First-principles data

the Σ59 (7-13)[11-2] symmetric tilt grain boundary in bcc W
functional: DFT (r2SCAN)
remark: not checked against measurements
W_sep (to plain, relaxed crystal faces): 5.00 J/m^2
work of cohesion of the perfect crystal across the grain-boundary planes: 8.04 J/m^2

amorphous In-Ga-Zn oxide (In:Ga:Zn = 5:1:6), In atom (bonded to 6 O; 2.70 Å from the defect) at interstitial H (charge -1; as a hydroxyl; nearest metals In at 2.6 Å, In at 2.7 Å, In at 2.7 Å, Zn at 2.8 Å and Ga at 2.9 Å)
functional: LAK on r²SCAN geometries
remark: such values missed their lab check, which had only other elements; a learned potential made the glass; metals trap two of the electrons, and in HSE06 such forms are almost never as stable as charge +1; includes a lasting rearrangement of the glass
C_Q (e²qQ/h) of ¹¹⁵In: 158 MHz